DD-RSH-CAM + a hydrogenic model with r²SCAN's band mass gives interstitial Li in wurtzite CdSe (space group P63mc) (remark: a lower state may be missing; spin-orbit coupling matters here, and is left out; this method missed its lab check) a trap level E_t − E_v (0/+) of 2.09 eV and a trap depth E_c − E_t (0/+) of 0.02 eV.
G₀W₀@r²SCAN + r²SCAN relaxation energies predicts that substitutional Ta on the Zn site (Ta_Zn) in ordered Mg₀.₁₂₅Zn₀.₈₇₅Se (space group F4̄3m, No. 216) (ordered-alloy cell, site 4b, Se coordination number 4, mean interatomic distance to these Se atoms 2.47 Å) (remark: spin-orbit coupling matters here, and is left out; less sure for a partly filled d or f shell; an unsure finite-size correction; the host's gap may be too narrow; not converged with the cell's size; not checked against measurements) has a trap level E_t − E_v (2+/3+) of 0.84 eV.
DD-r²SCAN predicts that a complex of substitutional Mg on the Al site and substitutional N on the O site (Mg_Al–N_O) in rhombohedral perovskite AlLaO₃ (most favourable atomic arrangement for each defect charge) (remark: not checked against measurements) has a trap level E_t − E_v (2+/3+) of 1.66 eV.
HSE predicts that free-standing 2H-MoS₂ monolayer containing Y_Mo beside V_S (remark: a charge is only barely stable; such values missed their lab check) has a trap level E_t − E_v (2−/−) of 2.10 eV, a trap depth E_c − E_t (2−/−) of 0.12 eV and a vacuum-aligned ε(-1/-2) of -4.27 eV.
G₀W₀@r²SCAN + r²SCAN relaxation energies predicts that substitutional Ir on the Te site (Ir_Te) in paratellurite (O₂Te) (remark: spin-orbit coupling matters here, and is left out; less sure for a partly filled d or f shell; the host's gap may be too narrow; not converged with the cell's size; not checked against measurements) has a trap level E_t − E_v (−/0) of 2.04 eV and a trap level E_t − E_v (3−/−) of 3.04 eV.
DD-r²SCAN gives substitutional Mn on the Ge site (Mn_Ge) in rutile GeO₂ (spin state with total moment 3 μB for defect charge 0 and 4 μB for defect charge -1) a trap level E_t − E_v (−/0) of 2.79 eV and a trap depth E_c − E_t (−/0) of 2.21 eV.
HSE gives Pd at a substitutional site (Pd_C) in C (space group Fd3̄m, No. 227) (most favourable atomic arrangement for each defect charge) (remark: the spin is unsure) a trap level E_t − E_v (0/+) of 2.25 eV, a ∂(ε(+1/0) − E_VBM)/∂P of 4 meV/GPa and a pressure derivative of the (+1/0) level depth below the conduction-band minimum of 1 meV/GPa.
HSE predicts that a complex of substitutional Li on the Zn site and substitutional N on the O site (Li_Zn–N_O) in GaInO₄Zn (space group P2/m, No. 10) (cation-ordered model, O sublattice site surrounded by 2 Ga + 2 Zn at 2.03 Å on average, spin moment 0 μB at charge 0 and 1 μB at charge -1, higher-energy local minimum at charge 0) (remark: one charge is never the lowest (negative U); a lower electronic state was found) has a trap level E_t − E_v (−/0) of 0.27 eV and a trap depth E_c − E_t (−/0) of 2.75 eV.